Within r2SCAN meta-GGA, Ca₃Ni₂As₃ [Cmcm, #63] is found to have a bulk modulus B of 64 GPa.
Zn₅SeS₄ [R3m, #160] was studied in r2SCAN+rVV10, where its modulus of rigidity (G) equals 34 GPa and its E equals 89 GPa.
Sc2Ge2O7 [Fd-3m] was studied in r2SCAN meta-GGA, where its formation enthalpy equals -2.8 eV per atom.
Within HSE06 hybrid DFT, La3Ga5SnO14 [P321] is found to have a smallest HSE06 direct gap between the first and second conduction bands near the band edge (up to 5 eV) of 1.52 eV.